Computed values

DFT-PBEsol predicts that HfSr₂O₄ [Pbam] (-1.5% biaxial strain in the (001) plane) (remark: without LO-TO splitting) has a highest Γ-point phonon frequency of 645 cm^-1.

r2SCAN+SOC gives Y₂S [P6₃mc] a formation enthalpy of -1.5 eV per atom.